First-principles data

compound, space group, method, calculated bandgap [eV]
SrHfBi2 intermetallic, "R-3m, no. 166", hybrid DFT (HSE06), 0.00
calcium aluminum tantalum oxide (CaAlTaO5), "P2_1/c, no. 14", hybrid DFT (HSE06), 5.58
Ca2Zn6Sn3 intermetallic, "P-62m, no. 189", DFT (r2SCAN), 0.00
Cu2ZnSiSe2S2, C2, hybrid DFT (HSE06), 2.06